HSE06-D3(BJ) on r2SCAN+rVV10 geometries run on one Se atom on free-standing monolayer H-phase MoS2 with the closest cross-face pair of S vacancies (remark: r2SCAN+rVV10 missed the one such barrier measured; bonds of the sheet break open; partly strain, at r2SCAN+rVV10's lattice constant) finished: E(TS) − E(sheet) − E(free atom) for passage through the sheet = -2.43 eV, ΔETS (permeation, pristine-sheet adatom reference) = -0.83 eV
HSE06+rVV10 on r2SCAN+rVV10 geometries run on one Y atom on suspended single-layer 1H-MoSe2 with two adjacent Se2 double vacancies, each an empty column (remark: the same calculation in r2SCAN+rVV10 missed its lab check; the highest hop lies on one face, not in the crossing) finished: saddle-point energy for passing through, measured from the free-atom limit = -5.58 eV, ETS for penetration vs. adatom on the pristine sheet = -3.50 eV